Computed values

compound; case; functional; remark; result
indium zinc oxide (amorphous, 2 In per 1 Zn); "O atom (bonded to 2 In and 1 Zn; 2.96 Å from the defect) at an O vacancy holding one H (charge +1; as H on metal; the missing O was bonded to 4 In; nearest metals In at 1.9 Å, In at 2.4 Å, In at 2.4 Å, In at 2.8 Å and Zn at 3.5 Å)"; r2SCAN; "such values missed their lab check; a learned potential made the glass"; "quadrupole coupling C_Q of ¹⁷O 4.64 MHz; field-gradient asymmetry η 0.46"
indium gallium oxide (amorphous, 1 In per 5 Ga); "O atom (bonded to 1 In and 2 Ga; 2.89 Å from the defect) at an O vacancy (charge 0; the missing O was bonded to 1 In and 2 Ga; nearest metals Ga at 1.4 Å, In at 2.0 Å, Ga at 2.7 Å, Ga at 2.9 Å and Ga at 3.3 Å)"; HSE06 on r2SCAN geometries; "such values missed their lab check; a learned potential made the glass"; quadrupole coupling C_Q of ¹⁷O 5.22 MHz
indium gallium oxide (amorphous, 1 In per 2 Ga); "O atom (bonded to 1 In and 3 Ga; 3.06 Å from the defect) at an O vacancy holding one H (charge +1; as H on metal; the missing O was bonded to 2 In and 1 Ga; nearest metals Ga at 1.7 Å, In at 2.1 Å, In at 2.3 Å, Ga at 3.4 Å and Ga at 3.5 Å)"; r2SCAN; "such values missed their lab check; a learned potential made the glass"; "quadrupole coupling C_Q of ¹⁷O 2.98 MHz; field-gradient asymmetry η 0.42"
a-InGaZnO (In:Ga:Zn = 2:3:1); "O atom (bonded to 3 Ga; 2.76 Å from the defect) at interstitial H (charge +1; as a hydroxyl; nearest metals Ga at 2.4 Å, Ga at 2.6 Å, In at 2.7 Å, Ga at 2.8 Å and Ga at 3.0 Å)"; HSE06 on r2SCAN geometries; "such values missed their lab check; a learned potential made the glass"; quadrupole coupling C_Q of ¹⁷O 4.99 MHz